DFT results

formula; symmetry; case; functional; remark; result
amorphous SiO2 with 4.1 OH per nm²; -; "reaction C2H3O2* + H2 → AcOH + H* at a full inhibitor layer of acetic acid (bound by AcOH + OH* → C2H3O2* + H2O; 3.4 per nm²), 1.45 nm² cell, gas at 10 Pa"; transition-state theory on r2SCAN+rVV10; "this method missed its lab check on layers' densities and losses; one patch of a glass that a learned potential made; the slab has a lower form"; "log10 k_des (k_des in s⁻¹) for the gaseous product at 250 °C 12.5; log10 of the reaction probability per surface collision at 250 °C -19.0"
the second transition state in the aqueous cleavage of the Si-N bond of SiH(NH2)2-NHSiH3 (a cluster model of hydrogen-rich nitride or polysilazane) by acid hydrolysis with H3O⁺; -; "3 further explicit waters, etchant at 1 mol/L, associative path; at this point: H transfer"; B3LYP-D4/C-PCM; -; "distance between the central Si and the leaving N 1.733 Å; magnitude of the imaginary wavenumber 566 1/cm"
the reaction CF3C(O)O* → CF3CO* + O* on Ru(0001); -; -; harmonic transition-state theory on RPBE//rev-vdW-DF2; -; "decadic logarithm of the forward rate coefficient in s⁻¹ at 200 °C 1.3; decadic logarithm of the forward rate coefficient in s⁻¹ at 300 °C 3.3; decadic logarithm of the forward rate coefficient in s⁻¹ at 400 °C 4.7; log10 of the reverse reaction rate per site in s⁻¹ at unit coverages and 300 °C 3.6"
Ruddlesden-Popper Sr3Ti2O7 with 2 Zr for Ti in 2 formula units; -; lowest arrangement found, stress-free, space group P21/m, the ideal Ruddlesden-Popper cell's axes a ≤ b; r2SCAN+rVV10; "not checked against measurements; its symmetry isn't settled"; "unit cell parameter a 4.011 Å; b 4.011 Å; c 20.503 Å; volume per f.u. 164.95 Å3; average bond angle at the anions bridging octahedra 168.8 °; largest absolute difference between a cell angle and 90° 0.5 °"
monoclinic As2Se3; No. 14; Al at an interstitial site (Al_i), Δμi = 0 for all elements, relative to the elemental phases; r2SCAN+rVV10 with HSE06 band edges; "a lower state may be missing; not checked against measurements"; "formation energy for EF in the middle of the band gap 0.13 eV; thermodynamically stable charge state at EF = E_VBM + Eg/2 1 e"
ZnGaInO4; No. 10; complex of substitutional Al on the Ga site and a Zn vacancy (AlGa–VZn), S = 1/2 center in charge state -1, symmetry close to C1, host with ordered rows of Ga and Zn; r2SCAN on HSE06 geometries; this charge is never the stable one; "total spin population on the Al atoms 0.00 electrons; total spin population on the Ga atoms -0.02 electrons; total spin population on the In atoms 0.00 electrons; total spin population on the O atoms 1.00 electrons; total spin population on the Zn atoms 0.02 electrons"
Si(110) with a monolayer of H (one on each outermost Si atom); -; "etch step (*Si)SiF3 + H2O(g) → *SiH + SiF3(OH)(g) (H2O breaking the last Si-Si back bond; once the site has reacted with 2 HF), 1.25 nm² slab model"; HSE06-D3(BJ)//r2SCAN+rVV10; not checked against measurements; E_ads = E(surface + reactant) − E(surface) − E(reactant) -0.16 eV
CF3 adsorbate on a fluorinated m-HfO2(-111) slab, 18.3 F atoms/nm²; -; molecular adsorbate, areal density 0.76 nm⁻²; r2SCAN+rVV10; the surface is metastable, as it has a lower form; "shortest nonbonded F···Hf distance between adsorbate F and surface Hf 3.03 Å; largest change in d(C–F) from the free to the adsorbed molecule 0.020 Å"
Al–I bond scission of AlI* to Al* + I* over Mo(111); -; -; harmonic transition-state theory on r2SCAN+rVV10//rev-vdW-DF2; "the same calculation in rev-vdW-DF2 missed its lab check on barriers; the saddle is mainly another motion than the bond's breaking"; "decadic logarithm of the forward rate coefficient in s⁻¹ at 200 °C 11.8; decadic logarithm of the forward rate coefficient in s⁻¹ at 300 °C 11.9; decadic logarithm of the forward rate coefficient in s⁻¹ at 400 °C 12.0; log10 of the reverse reaction rate per site in s⁻¹ at unit coverages and 300 °C 4.7; log10 of the reactive sticking coefficient at 300 °C 0.0"
Si dangling bond (backed by two Ge and one Si) with added S near the interface of HfO2/SiO2 on Si0.75Ge0.25(001) strained to Si; -; 0.6 Å deep in Si0.75Ge0.25 from interface 4, the bottom (001) face of Si0.75Ge0.25 in contact with SiO2; HISS; "one site in one model; the site was built around H, so may be tight; a lower structure may be missing; not checked against measurements"; dissociation energy for release of a free S atom, defect charge q = 0 in both initial and final states 2.68 eV
Ruddlesden-Popper-type Sr2TiO4 with barium substituting for 1 of the strontium atoms in 4 formula units; -; P4mm space group, no applied stress, a ≤ b in the frame of the ideal RP cell; LDA; the same calculation in r2SCAN+rVV10 missed its lab check; "a-axis soft-mode frequency 121 1/cm; soft-mode frequency (E ∥ b) 121 1/cm; soft-mode frequency ωs in the c direction 218 1/cm; soft-mode fraction of the ionic dielectric constant along a 0.46; soft-mode fraction of the ionic dielectric constant along b 0.46; proportion of the ionic dielectric response along c arising from the soft phonon 0.33"
Yb-doped polar orthorhombic ZrO2 (Pca2₁) with Yb on 12.5% of cation sites and charge-compensating vacancies on 3.12% of O sites; -; cell and ions relaxed to zero stress, single Zr28Yb4O62 SQS cell; r2SCAN+rVV10; not checked against measurements; "a lattice parameter 5.255 Å; lattice parameter b 5.102 Å; lattice parameter c 5.126 Å"
one Ga atom on free-standing monolayer 1T-PtS2 with two S vacancies, one in each face and as close as they can be; -; at the transition state for passing through; r2SCAN+rVV10; -; energy penalty for distorting the sheet 2.73 eV
conversion of adsorbed HCOOH and adsorbed chlorine into adsorbed HCOO and adsorbed HCl on Co(0001); -; -; harmonic transition-state theory on RPBE//rev-vdW-DF2; -; "log10 of the forward rate constant in s⁻¹ at 200 °C, per site at unit coverages 5.0; log10 of the forward rate constant in s⁻¹ at 300 °C, per site at unit coverages 6.7; log10 of the forward rate constant in s⁻¹ at 400 °C, per site at unit coverages 8.0; log10 of the reverse reaction rate per site in s⁻¹ at unit coverages and 300 °C 13.1"
Ga adatom on suspended graphene with a V4 vacancy (a C atom plus its three nearest neighbours); -; -; r2SCAN+rVV10; not checked against measurements; through-sheet diffusion barrier from where the atom lands 1.77 eV
bare Cu(111) slab; -; "reaction HfCp(NMe2)3 → C11H22HfN3* + H* (by C-H scission; HfCp(NMe2)3 = (cyclopentadienyl)tris(dimethylamido)hafnium) at a full inhibitor layer of pyridine (bound by pyridine → C5H4N* + ½ H2; 4.7 per nm²), slab cell with a surface area of 1.48 nm²"; r2SCAN+rVV10; the inhibitors move aside, over an unknown barrier; "dTS(C–H), reacting atoms 1.91 Å; dTS(H–Cu), reacting atoms 2.23 Å; dTS(C–Cu), reacting atoms 4.02 Å"